Calculated properties

- bare Mo(110), band of the antisymmetric C-H stretch of CH3 bonded to three Mo (one mode per cell) at the reacting site after the step GaMe3 → GaMe2* + Me*, 1.1 nm² cell: r2SCAN+rVV10 (remark: the product may have lower forms) average interatomic distance in the bonds that stretch 1.123 angstrom, Cartesian harmonic force constant k coupling the two atoms along their bond 23.2 eV/Å²
- the reaction Ir(cyclo[CCHCHCHCH])(CH2CHCHCH2)* → Ir(CH2CHCHCH2)* + cyclo[CCHCHCHCH]* on Ir(211): harmonic transition-state theory on optB88-vdW//rev-vdW-DF2 (remark: the same calculation in rev-vdW-DF2 missed its lab check on barriers; an adsorbate's ring lies on the surface, and has nearly left its metal) log10 k$_{fwd}$ (s⁻¹) at 200 °C -0.2, log10 k$_{fwd}$ (s⁻¹) at 300 °C 2.3, log10 k$_{fwd}$ (s⁻¹) at 400 °C 4.0
- indium zinc oxide (amorphous, 2 In per 1 Zn), In atom (bonded to 5 O; 3.99 Å from the defect) at interstitial H (charge -1; as H on metal; nearest metals Zn at 1.6 Å, Zn at 2.2 Å, Zn at 2.7 Å, In at 2.8 Å and Zn at 3.0 Å): LAK on r2SCAN geometries (remark: such values missed their lab check, which had only other elements; a learned potential made the glass; usually not the lowest form at this charge; includes a lasting rearrangement of the glass) ¹¹⁵In nuclear quadrupole coupling constant (C_Q) -84 MHz
- a-InGaZnO (In:Ga:Zn = 2:3:1), O atom (bonded to 1 In and 2 Ga; 3.47 Å from the defect) at an O vacancy (charge +2; the missing O was bonded to 1 In and 2 Ga; nearest metals Ga at 1.9 Å, Ga at 2.3 Å, In at 2.5 Å, In at 3.0 Å and Ga at 3.2 Å): r2SCAN meta-GGA (remark: not checked against measurements; a learned potential made the glass; without the cell's charged background, about 0.2 eV higher per unit of positive charge; with the core hole its sign may differ) initial-state oxygen 1s core-electron binding energy minus its mean value in the film without defects 0.00 eV, initial-state oxygen 1s core-electron binding energy minus that of the same atom without the defect 0.38 eV
- amorphous Ga-Zn oxide (Ga:Zn = 5:1), O atom (bonded to 2 Ga and 1 Zn; to 3 Ga and 1 Zn without the defect; 3.19 Å from the defect) at interstitial H (charge +1; as a hydroxyl; nearest metals Ga at 2.4 Å, Ga at 2.4 Å, Ga at 2.6 Å, Zn at 2.7 Å and Zn at 3.1 Å): r2SCAN meta-GGA (remark: such values missed their lab check; a learned potential made the glass) NQCC C_Q for ¹⁷O 4.37 MHz, asymmetry parameter η of the electric field gradient tensor 0.37
- adsorbed CH$_{2}$OH on the rhodium (211) surface already bearing 1.7 methylcyclopentadienyl groups per square nanometer, supercell area of 1.78 nm²: r2SCAN+rVV10//rev-vdW-DF2 (remark: the same calculation in rev-vdW-DF2 missed its lab check on clean surfaces; the layer has a lower arrangement that the search missed; the slab's lower magnetic state isn't used; the clean surface's cell may differ in width) weakening of adsorption relative to the clean surface (positive if weaker) 0.07 eV
- clean InP(110) surface, reaction H2Se(g) → SeH* + H* (dissociative adsorption; SeH goes to the In atom and H to the P atom) at two bonded surface atoms (bare In and bare P), 1.47 nm² supercell: HSE06-D3(BJ)//r2SCAN+rVV10 (remark: r2SCAN+rVV10 missed its lab check on barriers) activation energy from the adsorbed state 0.74 eV, TS energy vs. separated reactants -0.32 eV, ΔE‡_rev 1.22 eV
- (100)-oriented orthorhombic Hf$_{0.5}$Zr$_{0.5}$O$_{2}$ on amorphous SiO$_{2}$, O vacancy with 2 La in place of Zr and Hf beside it (charge 0; 0.8 Å into the orthorhombic Hf0.5Zr0.5O2 from the interface; nearest its centre are La at 1.6 Å, O at 1.7 Å and La at 1.9 Å) in a stack: PBEsol on HSE06 geometries (remark: atoms' shifts narrowly missed their lab check; one small model of the interface; the alloy is an ordered stand-in) initial-state O 1s BE shift due to the defect for the atom with the 3rd highest of 3 distinct values 3.3 Å from its center -0.37 eV, defect-induced initial-state O 1s binding-energy shift for one atom 3.3 Å from the defect center (2nd highest value among 3 site types at that distance) -0.18 eV, defect-induced initial-state O 1s binding-energy shift for one atom 3.3 Å from the defect center (highest value among 3 site types at that distance) 0.00 eV, initial-state Si 2p binding energy shift due to the defect, for a single atom 3.3 Å from the defect centre 0.16 eV, initial-state O 1s binding energy shift due to the defect, for a single atom 3.4 Å from the defect centre 0.22 eV, initial-state O 1s binding energy shift due to the defect, for a single atom 3.5 Å from the defect centre -0.20 eV
- bare Cu(111), C atom (bonded to 3 C and As) of intact adsorbed AsH2(tBu), coverage 1.14 per nm²: PBEsol ΔSCF on r2SCAN+rVV10 geometries (remark: its lab check passed, but had no case like this; the hole is probably overscreened in this small cell) C 1s BE (vs. E$_{F}$, one-point calibration to experiment) 285.20 eV
- Ti$_{2}$AlC (space group P6$_{3}$/mmc), vacancy-mediated migration of Hf, on the Al sublattice, in a pair with one Al vacancy: PBEsol on r2SCAN geometries (remark: not checked against measurements; an upper bound; activation energies built on it missed their lab check) migration barrier within the (001) plane 1.00 eV, maximum saddle-point energy of the dopant-moving jumps, with the lowest dopant–vacancy pair as zero 0.72 eV
- Q³ α-cristobalite SiO$_{2}$(101) surface (4.9 SiOH nm⁻²), band of the O-H stretch of OH bonded to Hf (the 3rd highest in wavenumber of 3 such; one mode per cell) at the reacting site before the step Hf-O-H* + SiH(NMe2)3 → Hf-O-SiH(NMe2)2* + HNMe2 (earlier: HfCl4 binds at O-H and loses Cl as HCl, then H2O replaces the grafted group's Cl with OH, releasing HCl (three times)), 1.6 nm² surface cell: GGA-PBEsol (remark: such values missed their lab check in r2SCAN+rVV10) vibrational frequency in the harmonic approximation 3709 cm^-1
- AlN (space group P6$_{3}$mc), (10$\bar{1}$0) cleavage through a layer of substitutional C on N sites, hexagonal wurtzite, carbon sheet concentration 1.62 atoms per nm² or 1 for every 4 primitive 2D cells, uncharged cell, split between atomic planes spaced 1.79 Å, each surface exposing both Al and N: r2SCAN meta-GGA (remark: not checked against measurements; may depend on the slab's thickness) change in relaxed ideal work of fracture per C atom (energy at the new surface minus that in the bulk, negative if embrittling) -0.78 eV, relative change in relaxed W$_{sep}$ vs. the pure crystal -4.2 %, energy per unit cross-sectional area to cleave into two relaxed surfaces 4.64 J/m²
- cubic CdS (space group F$\bar{4}$3m), substitutional Pd on the Cd site (Pd$_{\mathrm{Cd}}$): HSE06 hybrid DFT (remark: less sure for a partly filled d or f shell; a charge may not be stable) double donor level (2+/+) above E$_{v}$ 0.27 eV, double donor level (2+/+) below E$_{c}$ 1.83 eV, donor level (+/0) above E$_{v}$ 0.50 eV, donor level (+/0) below E$_{c}$ 1.61 eV
- third intermediate in the aqueous cleavage of the Si-N bond of Si(CH2SiH3)(OH)2-NHSiH3 (a cluster model of SiCN) by F⁻ with NH4⁺, 3 further explicit waters, etchant at 1 mol/L, its parts already together, associative path; at this point: adduct: ωB97M-V/SMD//B3LYP-D4 bond order (Wiberg) of the Si–N linkage to the departing fragment 0.30, q$_{IAO}$(central Si) 1.76 e, IAO charge on the leaving N -0.94 e, Wiberg index of the Si–F bond just formed 0.47
- gaseous MoCl(CO)4, name: tetracarbonylchloromolybdenum: binary-encounter-Bethe (BEB) theory on G0W0 levels//ωB97X-D3(BJ) (remark: not checked against measurements) total ionization cross section at an incident electron energy of 70 eV 20.7 Å², total ionization cross section at an incident electron energy of 100 eV 20.6 Å², total ionization cross section at an incident electron energy of 200 eV 17.0 Å², total ionization cross section at an incident electron energy of 500 eV 10.3 Å², total ionization cross section at an incident electron energy of 1000 eV 6.35 Å²
- zinc-blende Si$_{0.5}$Ge$_{0.5}$ (space group F$\bar{4}$3m), Co interstitial (Co$_{\mathrm{i}}$), an ordered alloy, charge +1, spin 1, about Td symmetry, nucleus: Si with 4 Ge at 2.40 to 2.44 Å and 1 Co at 2.45 Å, 2.45 Å from the atom with the most spin, mean of 4 alike: DD-PBE0 on HSE06 geometries (remark: the isotropic part lacks core polarization) ²⁹Si a$_{iso}$ -4.49 MHz, anisotropic ²⁹Si hyperfine constant b (A∥ = a + 2b) 1.31 MHz